{"compound": "CO2/GaN(0001) with NH2 and NH3 on the top-layer Ga atoms in a 3:1 ratio", "system": "coverage 0.95 × 10¹⁴ cm⁻², molecular state", "method": "r2SCAN+rVV10", "remark": "the slab has an unscreened polarization field; at best metastable, as a reacted form is lower in r2SCAN+rVV10", "minimum nonbonded C(ads)···N(surf) distance [Å]": 2.99, "largest C-O bond length change, adsorbed minus free molecule [Å]": 0.002}